First-principles data

Q: What does LAK on r²SCAN geometries give for Zn2SnO4 (P4122) with Ga on 6.25% of the Zn sites (1.5×10²¹ cm⁻³) (periodic array of neutral dopants, site beside 6 O, at the undoped r2SCAN lattice, site symmetry 2, no spin-orbit coupling) (remark: the same calculation in HSE06 missed its lab check; another form is close in energy, and other methods may prefer it)?
A: The Drude effective mass in the c direction of the dopant-free host with the same number of electrons in rigid bands is 0.460 mₑ and the optical mass tensor component normal to c for undoped host bands rigidly filled to the same electron density is 0.470 mₑ.

Q: What does r²SCAN give for Si_Zn-doped Zn2SnO4 (P4122) at 6.25% site fraction, 1.5×10²¹ Si/cm³ (neutral dopant in a periodic supercell, site coordinated by 4 O, undoped r2SCAN lattice parameters, site symmetry 2, without SOC) (remark: the same calculation in HSE06 missed its lab check; another form is close in energy, and other methods may prefer it)?
A: The Drude effective mass in the c direction of the dopant-free host with the same number of electrons in rigid bands is 0.580 mₑ and the optical mass tensor component normal to c for undoped host bands rigidly filled to the same electron density is 0.596 mₑ.

Task: estimate the TASK on r²SCAN geometries result for InGaZnO4 (R3m) with Ti on 25% of the Zn sites (3.1×10²¹ cm⁻³) (crystal with Ga and Zn in separate layers, periodic array of neutral dopants, at the undoped r2SCAN lattice, site symmetry m, no spin-orbit coupling) (remark: the same calculation in HSE06 missed its lab check; another form is close in energy, and other methods may prefer it; dopant states pin the Fermi level, so the carrier count is an estimate).
Answer: Drude effective mass in the c direction of the dopant-free host with the same number of electrons in rigid bands 1.08 mₑ and optical mass tensor component normal to c for undoped host bands rigidly filled to the same electron density 0.528 mₑ

Q: What does LAK on r²SCAN geometries give for heavily La-doped ZnO (P6₃mc) at a doping level of 5.9×10²⁰ cm⁻³ (1.39% of Zn replaced) (neutral dopants arranged periodically, fixed undoped r2SCAN cell, without spin-orbit interaction) (remark: the same calculation in HSE06 missed its lab check)?
A: The Drude effective mass in the c direction of the dopant-free host with the same number of electrons in rigid bands is 0.389 mₑ and the optical mass tensor component normal to c for undoped host bands rigidly filled to the same electron density is 0.403 mₑ.

Q: What does TASK on r²SCAN geometries give for SnO2 (P42/mnm) with P on 2.08% of the Sn sites (5.7×10²⁰ cm⁻³) (periodic array of neutral dopants, at the undoped r2SCAN lattice, no spin-orbit coupling) (remark: the same calculation in HSE06 missed its lab check)?
A: The Drude effective mass in the c direction of the dopant-free host with the same number of electrons in rigid bands is 0.317 mₑ and the optical mass tensor component normal to c for undoped host bands rigidly filled to the same electron density is 0.383 mₑ.